Q: What does PBEsol give for AlGa2N3 (P3m1) (+1% (0001) biaxial strain)?
A: The C13 is 79.12 GPa, the C33 is 387.9 GPa, the C44 is 95.25 GPa, the energy relative to the unstrained structure is 2.849 meV/atom, the average in-plane stress (tensile positive) is 4.329 GPa and the Poisson's ratio (Voigt–Reuss–Hill average) is 0.250.